Computed values

[PBEsol on HSE06 geometries] zinc-blende GaP [F4̄3m, cubic], vacancy–Te defect pair (v_P–Te_P), charge state +1, total spin 1/2, approximate point group C1 (remark: this charge is never the stable one): total spin population on the Ga atoms = 0.63 electrons, total spin population on the P atoms = 0.35 electrons, total spin population on the Te atoms = 0.01 electrons
[HSE06 on r2SCAN+rVV10 geometries] substitutional Y on the Hf site with a paired O vacancy at the 180° domain boundary on the (110) plane in polar Pca2₁ Hf₀.₅Zr₀.₅O₂, tetragonal-reversing, in-register wall, planar cation ordering alternating along c, q=+1, defect at (0, 0, 0) and (0.25, -0.25, 0.25) in non-polar parent coordinates, O(3-fold) site, wall area per defect 74 Å², cross-plane O path for wall motion (remark: not checked against measurements; depends on the cell's width): total barrier to moving the same area of domain wall with no defect present = 0.283 eV
[transition-state theory on rev-vdW-DF2//r2SCAN+rVV10] 2×1-reconstructed Si(100) with each dimer atom terminated by one H, reaction Si-H* + VO(OiPr)3 → Si-VO(OiPr)2* + iPrOH (ligand exchange on a hydrogen-ended surface), 1.18 nm² supercell (remark: not checked against measurements; crowded by its periodic images): base-10 logarithm of the rate constant (s⁻¹) at 100 °C, with the adsorbed state as the initial state = -7.1, base-10 logarithm of the rate constant (s⁻¹) at 200 °C, with the adsorbed state as the initial state = -2.9, base-10 logarithm of the rate constant (s⁻¹) at 300 °C, with the adsorbed state as the initial state = -0.2, base-10 logarithm of the rate constant (s⁻¹) at 400 °C, with the adsorbed state as the initial state = 1.7
[HISS + transition-state theory with a kT/h prefactor] regular Si–O bond near the SiO₂/Si₀.₇₅Ge₀.₂₅(001) interface, with the Si₀.₇₅Ge₀.₂₅ strained to Si, 0.6 Å into the Si0.75Ge0.25 from interface 1, total charge 0, reaction: Si-O + HF → Si-F + H-O (remark: one path at one site in one model; not checked against measurements): log10 of the zero-point-energy-corrected forward reaction frequency in Hz (s⁻¹) at 125 °C = -0.2, log10 of the zero-point-energy-corrected forward reaction frequency in Hz (s⁻¹) at 400 °C = 5.4, log10(k_rev/s⁻¹) with zero-point energy correction at 125 °C = 7.6, log10(k_rev/s⁻¹) with zero-point energy correction at 400 °C = 10.0
[RPBE//r2SCAN+rVV10] bare TiO₂ anatase (101), reaction SiH2Cl2 → SiH2Cl* + Cl* (dissociative adsorption), cell area 1.16 nm² (remark: not checked against measurements; other bonds change too): relative energy of the product (non-interacting reactants taken as zero) = -0.01 eV
[DFT (r2SCAN)] a-In₂O₃, In atom (bonded to 5 O; to 6 O without the defect; 3.22 Å from the defect) at interstitial H (charge -1; as a hydroxyl; nearest metals In at 2.5 Å, In at 2.6 Å, In at 2.7 Å, In at 2.8 Å and In at 2.9 Å) (remark: such values missed their lab check, which had only other elements; a learned potential made the glass; it may ionize in a larger cell; metals trap two of the electrons, and in HSE06 such forms are almost never as stable as charge +1; includes a lasting rearrangement of the glass): nuclear quadrupole interaction constant C_Q(¹¹⁵In) = 219 MHz, quadrupolar asymmetry parameter η_Q = 0.40
[hybrid DFT (HSE06)] hafnium zirconium oxide (HfZrO₄) [Pc, monoclinic], W–Si defect pair (W_Hf–Si_Hf), polar orthorhombic phase, Hf and Zr in alternate (001) planes, charge -1, spin 3/2, about C1 symmetry, nucleus: Zr with 7 O at 2.06 to 2.30 Å, 3.34 Å from the atom with the most spin (remark: hardly checked against measurements for such a metal; the isotropic part lacks core polarization): axial hyperfine parameter b of ⁹¹Zr (defined by A∥ = a + 2b) = 0.27 MHz
[DFT (r2SCAN)] amorphous In-Ga-Zn oxide (In:Ga:Zn = 2:3:1), O atom (bonded to 3 In and 1 Zn; 3.45 Å from the defect) at an O vacancy (charge +2; the missing O was bonded to 1 In and 2 Ga; nearest metals Ga at 2.2 Å, In at 2.2 Å, Ga at 2.8 Å, Zn at 3.0 Å and In at 3.1 Å) (remark: not checked against measurements; a learned potential made the glass; without the cell's charged background, about 0.2 eV higher per unit of positive charge; with the core hole its sign may differ): ΔE_B(O 1s, initial state) with respect to the pristine-film O average = -0.52 eV, O 1s binding energy shift without final-state effects, relative to the same atom in the absence of the defect = 0.04 eV
[CCSD(T)//ωB97X-D3(BJ)] the gas-phase insertion NbF5 + GeH2 → Nb(GeH2F)F4 (remark: the same calculation in ωB97M-V missed its lab check on activation energies; its basis overbinds saddles with such heavy atoms, so the barrier is probably too low): ΔH_TS (298 K, singlet, step 2 of 2, vs. separated reactants) = -69.0 kJ mol⁻¹
[RPBE on rescaled r2SCAN geometries] tantalum nitride (Ta₂N) [P3̄1m, trigonal], bound S–vacancy pair, with the vacancy on the Ta site,, S at Ta vacancy, 5 Ta and 1 N neighbours, host N displaced off lattice sites, vacancy formation included, S₂ gas and elemental Ta references (remark: not checked against measurements): energy of solution ΔE_sol (ZPE not included) = 1.85 eV, solution energy including r2SCAN zero-point energy = 1.89 eV
[HSE06 on r2SCAN geometries] 3C-SiC crystal (F-43m) with 1.5×10²¹ cadmium atoms per cubic centimeter incorporated on 3.12% of its silicon sites, periodic dopants in the neutral charge state, lattice vectors of the r2SCAN-relaxed undoped host, spin-orbit effects omitted (remark: not checked against measurements; a negative gap means that bands overlap): calculated occupied–unoccupied gap of the doped cell on the sampled k-grid = -0.209 eV
[hybrid DFT (HSE06)] F_O defect in amorphous InGaZnO₄ with a low mass density of 4.75 g cm⁻³, threefold O site in the pristine host, with Ga at 1.83 Å, Zn at 2.00 Å and In at 2.06 Å (remark: a learned potential made the glass; not checked against measurements; one site in one model): Fermi level, counted upwards from the conduction band minimum, at which the ion takes two electrons and parts into a neutral O vacancy and a distant ion (charge +1) = 0.07 eV
[r2SCAN+rVV10] clean platinum (111) surface, reaction Ru(dmbd)(CO)3 → Ru(dmbd)(CO)2* + CO* (dissociative adsorption; dmbd = 2,3-dimethylbutadiene), 1.07 nm² supercell (remark: not checked against measurements; a bond of the adsorbed molecule has already changed; its electronic state is in doubt): binding energy before reaction (negative if bound) = -3.08 eV
[hybrid DFT (HSE06)] Al₈SbAs₇ [F4̄3m, cubic], Pb substitutional on Al (Pb_Al), ordered alloy, 16e Wyckoff site, 4-fold As coordination, average bond length 2.48 Å (remark: spin-orbit coupling matters here, and is left out; this method missed its lab check): donor level (0/+1) above E_v = 1.20 eV, donor level (0/+1) below E_c = 0.46 eV
[PBEsol+SOC + Landauer transport] P at the symmetric Σ9 (114)[11̄0] tilt GB in W (bcc), interstitial impurity, 2.35 impurity atoms per nm² (remark: the same calculation in r2SCAN missed its lab check on pure metals' clean boundaries; the functionals differ widely on the added resistance; may not be converged): ΔRA relative to the clean boundary = 0.19 fΩ m², AR = 1.79 fΩ m², mean reflection coefficient for electrons = 59.1 %, Landauer G/A = 0.3305 ×10¹⁵ S/m²
[DFT (r2SCAN)] zirconium nitride (ZrN) [Fm3̄m, cubic], constant hydrostatic P = −2 GPa, tension ∥ [111], other σ_ij relaxed, σ and ε referenced to the state under P alone (remark: past the first instability in r2SCAN): lowest phonon frequency at 20% tensile strain (small-supercell wavevectors, translational modes excluded, negative if imaginary) = -3.01 THz, lowest phonon frequency at 22.5% tensile strain (small-supercell wavevectors, translational modes excluded, negative if imaginary) = -5.37 THz, lowest phonon frequency at 25% tensile strain (small-supercell wavevectors, translational modes excluded, negative if imaginary) = -7.01 THz, lowest phonon frequency at 37.5% tensile strain (small-supercell wavevectors, translational modes excluded, negative if imaginary) = -11.93 THz